Calculated properties

formula	space group	system	theory	result
Ge3Sn	P3m1	As substituting for Ge (next to 1 Ge and 3 Sn), 1 in 27	GGA-PBE	density of states within about 0.4 eV of the Fermi level 0.156 states/eV per atom
triclinic SnGeSi2O8	#1	B on the Si site (B_Si) (site 2 of 2), 1 in every 4 substituted	r²SCAN	net spin moment of the cell 1.001 μB; largest spin moment on one atom 0.511 μB